Formula & Symmetry & System & Functional & Remark & Result \\
\hline
aqueous cleavage of the Si-O bond of Si(OH)2-O in the ring Si(OH)2O(Si(OH)2O) (a cluster model of strained SiO2) by H3PO4 & - & 1 M etchant, 3 more waters treated explicitly, associative channel, distinct from the lowest-lying path found & r2SCAN-D4/SMD//B3LYP-D4 & this method missed its lab check; a structure keeps a stray imaginary mode & Gibbs energy barrier at 25 °C (largest rise from the reactants or any minimum reached first) 17.6 kJ/mol \\
amorphous InGaZnO4 (a-InGaZnO4) & - & O atom (bonded to 1 Ga and 2 Zn; to 2 Ga and 1 Zn without the defect; 3.43 Å from the defect) at interstitial H (charge -1; as a hydroxyl; nearest metals Ga at 2.5 Å, In at 2.7 Å, In at 2.9 Å, In at 2.9 Å and Zn at 3.0 Å) & LAK on r2SCAN geometries & such values missed their lab check; a learned potential made the glass; it may ionize in a larger cell; metals trap two of the electrons, and in HSE06 such forms are almost never as stable as charge +1; includes a lasting rearrangement of the glass & quadrupole coupling C_Q of ¹⁷O 5.28 MHz \\
hydroxylated monoclinic ZrO2(-111) with 4.5 bridging OH nm⁻² & - & reaction C4H9O2* + H2O → C4H10O2 + OH* at a full inhibitor layer of butanal (bound by butanal + H* → C4H9O*; 3.0 per nm²), supercell area of 1.33 nm² & HSE06-D3(BJ)//r2SCAN+rVV10 & r2SCAN+rVV10 missed its lab check on layers' densities and losses; a higher saddle may lie on the way & activation barrier (from the adsorbed state) 1.29 eV; transition-state energy (relative to the separated reactants) 0.08 eV \\
AlN(0001), with NH2 on three in four of the top Al atoms and NH3 on the rest & - & (2,4-dimethylpentadienyl)(ethylcyclopentadienyl)ruthenium adsorbed, 1.00 nm² cell, gas at 10 Pa & transition-state theory on HSE06-D3(BJ)//r2SCAN+rVV10 & not checked against measurements; crowded by its periodic images; the polar slab has an unscreened field & log10 of the equilibrium fractional coverage by the intact molecule, ignoring reactions (250 °C) -6.6 \\
the reaction CH3CHCH2* → CH3CHCH* + H* on Rh(111) & - & - & r2SCAN+rVV10//rev-vdW-DF2 & the same calculation in rev-vdW-DF2 missed its lab check; the slab's lower magnetic state isn't used & activation barrier from the adsorbed reactant 0.41 eV; energy of the transition state relative to the gas-phase reactant -1.13 eV \\
gas-phase EI fragmentation pathway CCl2 + e⁻ → CCl + Cl⁺ + 2e⁻ & - & - & CCSD(T)//ωB97X-D3(BJ) & - & thermochemical threshold energy at 0 K 16.16 eV \\
ion-pair dissociation of gaseous TaCl into Ta⁺ and Cl⁻ by electron impact & - & - & PBE0-D3(BJ)//ωB97X-D3(BJ) & not checked against measurements; includes a large, rough spin-orbit shift; a ground state's spin is unsure; an atom's spin-orbit lowering may be too small & thermochemical threshold energy at 0 K 8.21 eV \\
rutile GeO2 & P42/mnm & Ga on Ge's site, charge -1, no free-carrier scattering, 1e20 defects/cm³, averaged over directions & r2SCAN + T-matrix and Boltzmann transport & this method missed its lab check on dopants that give free carriers; the defect's scattering is probably a little low & reduction of the lattice thermal conductivity at 300 K 3.7 %; added thermal resistivity at 300 K 0.71 m K/kW \\
aqueous reaction H2O + [GeF6]²⁻ → HF + [GeF5(OH)]²⁻ & - & 1 mol dm⁻³ in pure water, undissociated forms, no explicit solvent & PBE0-D3(BJ)/SMD//B3LYP-D4 & checked against only a few measurements; the continuum hydrates HF too weakly; continuum solvation is poor at so high a charge & Gibbs energy of reaction at 25 °C 54.1 kJ/mol \\
gas-phase dissociative ionization e⁻ + Co(OMe)2 → Co(OMe) + OCH3⁺ (rearranged) + 2 e⁻ & - & - & CCSD(T)//ωB97X-D3(BJ) & not checked against measurements; a ground state's spin is unsure & thermochemical threshold energy at 0 K 11.29 eV \\
the gas-phase protolysis MoF6 + N2H4 → Mo(NH2NH)F5 + HF & - & - & transition-state theory with Eckart tunneling on r2SCAN-D4//ωB97X-D3(BJ) & the same calculation in ωB97M-V missed its lab check on rates & log10 of the rate constant in cm³ molecule⁻¹ s⁻¹ (100 °C, high-pressure limit) -16.7; log10 of the rate constant in cm³ molecule⁻¹ s⁻¹ (200 °C, high-pressure limit) -16.2; log10 of the rate constant in cm³ molecule⁻¹ s⁻¹ (300 °C, high-pressure limit) -15.7; log10 of the rate constant in cm³ molecule⁻¹ s⁻¹ (400 °C, high-pressure limit) -15.4 \\
Si–Si bond cleavage by aqueous OH⁻ at the (100)-like SiH2-Si edge site of the H-terminated Si10 cage cluster & - & associative pathway, 3 additional explicit waters, etchant concentration 1 mol/L & ωB97M-V/SMD//B3LYP-D4 & this method missed its lab check & electronic energy of the product complex relative to the separated reactants -105.2 kJ/mol \\